Calculations on Ti_{Zr} in pyrochlore La2Zr2O7 (on 1 of 8 sublattice sites) with DFT (PBEsol) yield a computed widest gap in the density of states around E_F of 3.438 eV and a computed E_gap (HOMO-LUMO) of 3.438 eV. Calculations on the (11-20) facet of BaNiF6 (#166) (t_film = 3.7 Å) with r2SCAN meta-GGA yield an electron affinity χ of 6.61 eV. With GAM, we obtain for a neutral Cs vacancy (8-fold site) in Cs3NbO8 (I-42m) (24-atom cell, from the pure elements) (remark: doubtful: it includes the strain energy of another functional's geometry) an E_f of 3.26 eV. With mBEEF, we obtain for Bi_{Te} (site 3 of 5) in Ge7S2Te5 (#8) (on 1 of 15 sublattice sites) (remark: doubtful: it includes the strain energy of another functional's geometry) a substitution energy of 1.10 eV. Calculations on Cd_{Ga} (site 1 of 2) in ScInGaN3 (#12) (on 1 of 4 sublattice sites) with HSE06 hybrid DFT (remark: doubtful: it includes the strain energy of another functional's geometry) yield a substitution energy of 3.34 eV. Calculations on a two-dimensional crystal of ScI3 (#148) (1 layer thick) with HISS yield an electron affinity χ of 3.53 eV. With DFT (PBEsol), we obtain for Co_{Mn} in MnFe3N4 (#121) (on 1 of 4 sublattice sites) a substitution energy of 0.61 eV. With HSE06 hybrid DFT, we obtain for In_{i}⁰ in In4Ga3Te6Se (#2) (pure-element reservoirs, 28-atom supercell) (remark: doubtful: it includes the strain energy of another functional's geometry) an E_f of 0.90 eV. Calculations on CrN2 (P-6m2) with HSE06 hybrid DFT yield a computed band-gap energy of 0.51 eV. Calculations on Al_{Ti} (6-fold site) in Ti3C2Si (#194) (on 1 of 24 sublattice sites) with r2SCAN meta-GGA yield a cell parameter a of 3.066 Å, a c-axis length of 17.67 Å, a ⟨d⟩ from the doped site to its 6 NNs of 2.185 Å and a lattice volume change on a per-atom basis of -0.094 %. Calculations on V5Se2S2 (#12) with HSE06 hybrid DFT (remark: doubtful: it includes the strain energy of another functional's geometry) yield a formation energy from the elements of -0.93 eV atom⁻¹. Calculations on MgAg2GeSe4 (C2) with r2SCAN meta-GGA yield an average electron effective mass of 0.13 m_0. Calculations on the (110) facet of WNi3Zn2 (#123) (t_film = 3.8 Å) with vdW-DF-cx yield a work function Φ of 4.57 eV. Calculations on the (101) facet of Nb5Mo4Ru (#123) (t_film = 12.5 Å) with GAM (remark: doubtful: it includes the strain energy of another functional's geometry) yield a surface energy per unit area of 3.64 J/m^2. Calculations on Hf_{Ni}⁰ in Hf2RhNiCu2Al2 (#115) (pure-element reservoirs, 32-atom supercell) with HSE06 hybrid DFT (remark: doubtful: it includes the strain energy of another functional's geometry) yield an E_f of 4.07 eV. Calculations on V_{Be}⁰ in BeCu2Cl4 (#121) (calculated in a cell of 35 atoms) with r2SCAN+D3(BJ)-ATM yield a M_tot per cell of 2 μ_B and a maximum local spin moment of 0.183 μ_B. Calculations on the (311) facet of fluorite CaF2 (t_film = 8.2 Å) with r2SCAN meta-GGA yield a computed minimum direct energy gap of 6.329 eV. Measurements on bulk CaF2 (fluorite, Fm-3m) find a smallest direct gap of 11.7 eV (single crystal, Γ15-Γ1 interband transition, above exciton peak, reflection spectra). With rev-vdW-DF2, we obtain for Sr2RuPt3Ge4 (#115) a DOS within ~0.4 eV of E_F of 0.434 states/eV per atom. Calculations on the (100) facet of CsCaMnCl6 (#5) (t_film = 13.8 Å) with r2SCAN meta-GGA yield a net spin moment of 0.44 μB per atom. Calculations on O_{F} in MgTl2MnF6 (#225) (on 1 of 18 sublattice sites) with SOGGA yield a M_tot per cell of 14 μ_B and a maximum local spin moment of 4.550 μ_B. With DFT (PBEsol), we obtain for a sheet of RhTeBr an electron affinity χ of 4.32 eV. With r2SCAN meta-GGA, we obtain for a neutral vanadium antisite on the titanium site (site 2 of 2) in Ti3V2C5 (#12) (pure-element reservoirs, 30-atom supercell) an E_f of 0.95 eV. Calculations on V_{N}⁰ (site 2 of 2) in Hf8Ga2C3N3 (#164) (pure-element reservoirs, 48-atom supercell) with DFT (PBEsol) yield an E_f of 4.26 eV. With PBEsol+DMFT, we obtain for V2W (#194) a long-time d-shell moment in the paramagnet (maximum over sites) of 0.186 μ_B, a largest instantaneous d-shell magnetic moment of 1.852 μ_B and a quasiparticle mass enhancement 1/Z of 1.171.